Simulation summary

crystal	system	theory	remark	result
clean m-HfO$_2$($\bar{1}$11)	F atom (bonded to Xe) of intact adsorbed XeF2, areal coverage of 0.76 per square nanometer	r²SCAN ΔSCF on r²SCAN+rVV10 geometries	not checked against measurements; at best metastable, as a reacted form is lower	initial-state part of the F 1s shift (relative to F bonded to Xe in gaseous XeF2) 1.37 eV
hydrogen-passivated Si(100)-2×1 surface with a single H on every dimer atom	F atom (in C5H6F3O2; bonded to C; one of 3 alike) of reacted trifluoroacetylacetone (enol) (turned into C5H6F3O2 (with H from the slab, on Si)), areal coverage of 0.85 per square nanometer	r²SCAN ΔSCF on r²SCAN+rVV10 geometries	not checked against measurements; other products may be lower	initial-state part of the F 1s shift (relative to F bonded to C in gaseous Htfac) -0.14 eV
(100) surface of Si$_{0.5}$Ge$_{0.5}$ with each dimer capped by OH at silicon and H at germanium, the groups alternating sides along the row	F atom (in F6Mo; bonded to Mo; accepting an H bond from O; one of 5 alike) of reacted MoF6 (split into F5Mo (on Ge) and F (on Si)), areal coverage of 0.82 per square nanometer	r²SCAN ΔSCF on r²SCAN+rVV10 geometries	not checked against measurements; one random arrangement of the alloy; other products may be lower	initial-state part of the F 1s shift (relative to F bonded to Mo in gaseous MoF6) -1.77 eV